Computed values

Task: estimate the r2SCAN+D3(BJ) result for Cd$_{3}$Zn$_{5}$S$_{6}$Se$_{2}$ [P3m1, no. 156].
Answer: calculated VBM–CBM gap 1.31 eV

Q: What does rVV10 give for HfV4Se10 [P-3m1]?
A: The cell volume per atom is 21.9 Å³ per atom.

Task: estimate the PBEsol result for Na$_{2}$H$_{4}$O$_{2}$BrI [Pmm2, no. 25].
Answer: cell volume per atom 17.1 Å³ per atom

Task: estimate the PBEsol result for Zr2MnVPt4 [Cmmm] (remark: doubtful).
Answer: softest optical mode frequency at q = 0 (negative if unstable) 83.17 cm^-1

Q: What does HSE06 give for InGa$_{4}$P$_{4}$Sb [R3m, no. 160] (remark: doubtful: it includes the strain energy of another functional's geometry)?
A: The formation energy per atom is -0.33 eV atom⁻¹.

Q: What does r2SCAN give for LaYS$_{2}$ [P4/mmm, no. 123]?
A: The formation energy per atom is -2.33 eV atom⁻¹.

Q: What does r2SCAN give for AuCu$_{4}$In [P3m1, no. 156]?
A: The crystal density is 10.69 g/cm3, the average nearest-neighbor distance is 2.604 Å, the length of lattice vector a is 2.854 Å, the length of lattice vector c is 12.46 Å and the mean Cu-site bond distance (CN = 12) is 2.734 Å.

Q: What does r2SCAN give for CsAuHgTe$_{2}$ [Cmme, no. 67]?
A: The electron band mass is 0.48 m₀.

Q: What does LDA give for Pb$_{2}$CuS$_{3}$ [Immm, no. 71] (remark: without LO-TO splitting)?
A: The ω$_{max}$(Γ) is 338 cm^-1.

Task: estimate the PBEsol result for Pd$_{6}$SnPb [Fm$\bar{3}$m, no. 225].
Answer: cell volume per atom 16.1 Å³ per atom

Task: estimate the LDA result for Mg6LaHf [P4/mmm].
Answer: density of states within about 0.2 eV of the Fermi energy 0.532 states/eV per atom

Task: estimate the r2SCAN+rVV10 result for Ba$_{3}$CoO$_{6}$ [C2/m, no. 12].
Answer: formation energy per atom -2.11 eV atom⁻¹

Q: What does PBEsol give for B4PAsSb2 [Amm2]?
A: The cell volume per atom is 15.0 Å³ per atom.

Task: estimate the PBEsol result for orthorhombic tungsten phosphide (+2% biaxial (010) strain at constant perpendicular cell length) (remark: without LO-TO splitting).
Answer: ω$_{max}$(Γ) 395 cm^-1

Task: estimate the HSE06 result for Nb$_{2}$Si [P$\bar{6}$2m, no. 189].
Answer: cell volume per atom 16.3 Å³ per atom

Task: estimate the HSE06 result for CuGeSbTe [R3m, no. 160].
Answer: formation energy per atom -0.09 eV atom⁻¹